{"formula": "amorphous In-Ga-Zn oxide (In:Ga:Zn = 3:1:1)", "case": "O atom (bonded to 4 In; 3.57 Å from the defect) at an O vacancy (charge 0; the missing O was bonded to 4 In; nearest metals In at 1.9 Å, In at 2.3 Å, In at 2.6 Å, In at 2.6 Å and In at 2.8 Å)", "xc": "DFT (r2SCAN)", "remark": "such values missed their lab check; a learned potential made the glass; it may ionize in a larger cell", "quadrupole coupling C_Q of ¹⁷O [MHz]": -1.60, "field-gradient asymmetry η": 0.55}
{"formula": "amorphous phase of In-Ga-Zn-O with 4:2:3 cation stoichiometry", "case": "O atom (bonded to 3 In; 3.51 Å from the defect) at an O vacancy holding one H (charge -1; as H on metal; the missing O was bonded to 3 In and 1 Zn; nearest metals In at 2.0 Å, In at 2.0 Å, Zn at 2.3 Å, In at 2.7 Å and Zn at 3.2 Å)", "xc": "DFT (r2SCAN)", "remark": "such values missed their lab check; a learned potential made the glass; it may ionize in a larger cell; metals trap two of the electrons, and in HSE06 such forms are almost never as stable as charge +1", "quadrupole coupling C_Q of ¹⁷O [MHz]": 3.98, "field-gradient asymmetry η": 0.27}
{"formula": "amorphous oxide of Ga and Zn in the atomic ratio 1:5", "case": "O atom (bonded to 1 Ga and 2 Zn; 3.20 Å from the defect) at interstitial H (charge -1; as a hydroxyl; nearest metals Zn at 2.3 Å, Zn at 2.5 Å, Zn at 2.8 Å, Zn at 3.0 Å and Zn at 3.4 Å)", "xc": "HSE06 on r2SCAN geometries", "remark": "such values missed their lab check; a learned potential made the glass; metals trap two of the electrons, and in HSE06 such forms are almost never as stable as charge +1; includes a lasting rearrangement of the glass", "quadrupole coupling C_Q of ¹⁷O [MHz]": 4.76}
{"formula": "amorphous oxide of In and Ga in the atomic ratio 1:2", "case": "O atom (bonded to 4 In; 3.46 Å from the defect) at an O vacancy holding one H (charge -1; as H on metal; the missing O was bonded to 2 In and 2 Ga; nearest metals In at 1.8 Å, Ga at 2.0 Å, In at 2.1 Å, Ga at 2.5 Å and Ga at 3.7 Å)", "xc": "LAK on r2SCAN geometries", "remark": "such values missed their lab check; a learned potential made the glass; metals trap two of the electrons, and in HSE06 such forms are almost never as stable as charge +1", "quadrupole coupling C_Q of ¹⁷O [MHz]": -3.17}
{"formula": "amorphous phase of In-Ga-Zn-O with 10:1:1 cation stoichiometry", "case": "O atom (bonded to 4 In at 2.12 to 2.48 Å), defect-free, quenched sample 6", "xc": "r2SCAN with semicore states", "remark": "such values missed their lab check; a learned potential made the glass", "quadrupole coupling C_Q of ¹⁷O [MHz]": 2.73}
{"formula": "amorphous oxide of In and Ga in the atomic ratio 1:1", "case": "O atom (bonded to 3 In; 2.76 Å from the defect) at interstitial H (charge -1; as a hydroxyl; nearest metals Ga at 2.3 Å, In at 2.6 Å, In at 2.7 Å, Ga at 2.7 Å and Ga at 2.7 Å)", "xc": "LAK on r2SCAN geometries", "remark": "such values missed their lab check; a learned potential made the glass; metals trap two of the electrons, and in HSE06 such forms are almost never as stable as charge +1; includes a lasting rearrangement of the glass", "quadrupole coupling C_Q of ¹⁷O [MHz]": 5.39}
{"formula": "amorphous phase of In-Ga-Zn-O with 1:4:1 cation stoichiometry", "case": "O atom (neighbours Ga at 1.83 Å (which has 4 O), Ga at 1.96 Å (4 O), Zn at 1.98 Å (4 O); 2.56 Å from the defect) at an O vacancy holding one H (charge +1; as H on metal; the missing O was bonded to 2 Ga and 1 Zn; nearest metals Zn at 1.6 Å, Ga at 1.7 Å, Ga at 3.1 Å, Ga at 3.1 Å and Ga at 3.3 Å)", "xc": "DFT (r2SCAN)", "remark": "such values missed their lab check; a learned potential made the glass", "quadrupole coupling C_Q of ¹⁷O [MHz]": 5.20, "field-gradient asymmetry η": 0.23}
{"formula": "amorphous phase of In-Ga-Zn-O with 1:1:4 cation stoichiometry", "case": "O atom (bonded to 1 Ga and 3 Zn at 1.84 to 2.48 Å), defect-free, quenched sample 6", "xc": "LAK on r2SCAN geometries", "remark": "such values missed their lab check; a learned potential made the glass; the sign means little, as η is near 1", "quadrupole coupling C_Q of ¹⁷O [MHz]": 3.12}
{"formula": "amorphous phase of In-Ga-Zn-O with 2:1:2 cation stoichiometry", "case": "O atom (bonded to 2 In and 2 Zn; 3.34 Å from the defect) at an O vacancy (charge +2; the missing O was bonded to 1 In and 3 Zn; nearest metals Zn at 1.9 Å, Zn at 2.4 Å, Zn at 2.4 Å, In at 2.6 Å and Zn at 3.1 Å)", "xc": "HSE06 on r2SCAN geometries", "remark": "such values missed their lab check; a learned potential made the glass", "quadrupole coupling C_Q of ¹⁷O [MHz]": 3.08}
{"formula": "amorphous In-Ga-Zn oxide (In:Ga:Zn = 5:1:3)", "case": "O atom (bonded to 2 In and 2 Zn; 2.40 Å from the defect) at interstitial H (charge -1; as H on metal; nearest metals Zn at 1.7 Å, In at 1.9 Å, Zn at 2.6 Å, In at 3.2 Å and In at 3.3 Å)", "xc": "HSE06 on r2SCAN geometries", "remark": "such values missed their lab check; a learned potential made the glass; usually not the lowest form at this charge; includes a lasting rearrangement of the glass; the sign means little, as η is near 1", "quadrupole coupling C_Q of ¹⁷O [MHz]": -3.77}
{"formula": "amorphous oxide of Ga and Zn in the atomic ratio 1:2", "case": "O atom (bonded to 1 Ga and 2 Zn at 1.83 to 1.95 Å), defect-free, quenched sample 3", "xc": "LAK on r2SCAN geometries", "remark": "such values missed their lab check; a learned potential made the glass; the sign means little, as η is near 1", "quadrupole coupling C_Q of ¹⁷O [MHz]": -4.08}
{"formula": "amorphous oxide of In and Ga in the atomic ratio 1:5", "case": "O atom (bonded to 3 Ga; 2.50 Å from the defect) at interstitial H (charge -1; as H on metal; nearest metals Ga at 1.6 Å, Ga at 2.3 Å, Ga at 2.4 Å, Ga at 2.8 Å and Ga at 3.0 Å)", "xc": "DFT (r2SCAN)", "remark": "such values missed their lab check; a learned potential made the glass; usually not the lowest form at this charge", "quadrupole coupling C_Q of ¹⁷O [MHz]": 5.61, "field-gradient asymmetry η": 0.41}
{"formula": "amorphous oxide of In and Zn in the atomic ratio 1:5", "case": "O atom (bonded to 2 In and 2 Zn at 1.94 to 2.19 Å), defect-free, quenched sample 3", "xc": "r2SCAN with semicore states", "remark": "such values missed their lab check; a learned potential made the glass", "quadrupole coupling C_Q of ¹⁷O [MHz]": 2.18}
{"formula": "amorphous oxide of In and Zn in the atomic ratio 5:1", "case": "O atom (bonded to 3 In and 1 Zn; 2.91 Å from the defect) at an O vacancy with one H 4.1 Å away (charge +1; as H on metal; the missing O was bonded to 4 In; the metals nearest to the vacant site are In at 2.2 Å, In at 2.3 Å, In at 2.5 Å, In at 2.7 Å and Zn at 2.9 Å)", "xc": "DFT (r2SCAN)", "remark": "such values missed their lab check; a learned potential made the glass", "quadrupole coupling C_Q of ¹⁷O [MHz]": 5.11, "field-gradient asymmetry η": 0.21}
{"formula": "amorphous Ga-Zn oxide (Ga:Zn = 2:1)", "case": "O atom (bonded to 1 Ga and 2 Zn; 3.48 Å from the defect) (the higher in coupling of 2 such) at interstitial H (charge -1; as a hydroxyl; nearest metals Zn at 2.3 Å, Ga at 2.4 Å, Ga at 2.5 Å, Ga at 2.7 Å and Ga at 2.8 Å)", "xc": "DFT (r2SCAN)", "remark": "such values missed their lab check; a learned potential made the glass; metals trap two of the electrons; includes a lasting rearrangement of the glass", "quadrupole coupling C_Q of ¹⁷O [MHz]": 5.58, "field-gradient asymmetry η": 0.56}
{"formula": "amorphous In-Ga-Zn oxide (In:Ga:Zn = 1:1:2)", "case": "O atom (bonded to 1 In, 1 Ga and 1 Zn; 2.96 Å from the defect) at an O vacancy (charge +2; the missing O was bonded to 1 Ga and 2 Zn; nearest metals Zn at 2.4 Å, Zn at 2.5 Å, Ga at 3.0 Å, Zn at 3.1 Å and Ga at 3.3 Å)", "xc": "LAK on r2SCAN geometries", "remark": "such values missed their lab check; a learned potential made the glass", "quadrupole coupling C_Q of ¹⁷O [MHz]": -3.67}